Compound; Case; Functional; Remark; Result
the aqueous equilibrium [Mn(H2O)6]²⁺ + NH2OH ⇌ [Mn(NH2OH)(H2O)5]²⁺ + H2O; ligand, in any protonation state: hydroxylamine; PBE0-D3(BJ)/SMD//B3LYP-D4 with 12 explicit outer waters; "the same calculation in ωB97M-V/SMD missed its lab check; the method's mean absolute error on like measurements is 2.2 log units"; log K for binding at 25 °C 3.2
Mn on Mo's site beside a vacancy of Se in free-standing monolayer 2H-MoSe2; -; HSE06; -; "equilibrium charge state at midgap 0.00 e; most positive stable charge state 1 e; minimum stable defect charge q_min -1 e"